Calculated properties

Q: What does DFT-r2SCAN give for Fe substituting for Si (10-fold site) in Ta5Si3 (space group Fmmm) (1 in 12)?
A: The density of states within about 0.4 eV of the Fermi level is 0.350 states/eV per atom, the spin polarisation near the Fermi level is -16.80 %, the net spin moment of the cell is 2.821 μB and the largest spin moment on one atom is 2.651 μB.

Task: estimate the DFT-HSE06 result for the (100) surface plane of Na4OI2 (space group I4/mmm, no. 139) (4.6 Å film).
Answer: mean distance to the nearest neighbour 2.511 Å, distance between the film's outermost nuclei 3.005 Å and shortest distance between two atoms 2.209 Å

Q: What does WC give for a (001) slab of Fe4Co3 (about 10 Å thick ({100} on the underlying cubic axes), with Cr for the outermost Fe)?
A: The net moment is 2.31 μB per atom.

Q: What does rSCAN give for Re substituting for Ge in β-Ge3N4 (space group P63/m) (1 in 18)?
A: The net spin moment of the cell is 1 μB and the largest spin moment on one atom is 0.732 μB.